Computed values

* Ce$_2$BiN in P4/nmm: DFT-r2SCAN (remark: the magnetic order is undecided) magnetization M 0.48 μB/atom
* LuAuO$_2$ in R-3m: r2SCANh magnetization M 0.00 μB/atom
* Er$_5$BS$_4$ in I4/m: DFT-r2SCAN (remark: 4f moments left out) magnetization M 0.00 μB/atom
* YGe$_3$ in Cmcm: DFT-r2SCAN magnetization M 0.00 μB/atom